When Sr2TiHfO6 [Amm2] ((001) biaxial strain, ε = +1%) is calculated with DFT (PBE), the strain energy is 2.319 meV atom⁻¹ and the avg. in-plane stress (+ = tension) is 2.945 GPa.
When MgZnO2 [P4/mmm] ((001) biaxial strain, ε = -3%) is calculated with PET-OMat-S+D3(BJ) (machine-learned potential), the strain energy is 18.27 meV atom⁻¹ and the avg. in-plane stress (+ = tension) is -10.89 GPa.
When a sheet of SbI3 (-0.8% biaxial strain in its plane) is calculated with r2SCAN meta-GGA, the strain energy is 0.537 meV atom⁻¹ and the mean in-plane 2D stress (positive = tensile) is -0.163 N/m.
We ran Stillinger-Weber (force field) on a freestanding sheet of MoSeTe (in-plane ε_xx = ε_yy = +0.5%) and found that its strain energy is 0.620 meV atom⁻¹ and its mean in-plane 2D stress (positive = tensile) is 0.574 N/m.
We ran GFN1-xTB (tight binding) on Ge5Si3 [P3m1] (+0.5% axial strain in the [11-20] direction) and found that its strain energy is 0.191 meV atom⁻¹ and its stress along the uniaxial loading direction (positive for tension) is 0.512 GPa.
We ran rigid-ion Morse (force field) on MgZn3O4 [P3m1] ((0001) biaxial strain, ε = -3.6%) and found that its strain energy is 19.02 meV atom⁻¹ and its avg. in-plane stress (+ = tension) is -7.617 GPa.
When rock-salt ZnO [Fm-3m] (-1% biaxial strain in the (111) plane) is calculated with rigid-ion Morse (force field), the strain energy is 2.310 meV atom⁻¹ and the avg. in-plane stress (+ = tension) is -4.159 GPa.
We ran PET-MAD-S 1.6 (machine-learned potential) on SnSiO4 [P21] (-0.5% biaxial strain in the (010) plane) and found that its strain energy is 0.134 meV atom⁻¹ and its avg. in-plane stress (+ = tension) is -0.298 GPa.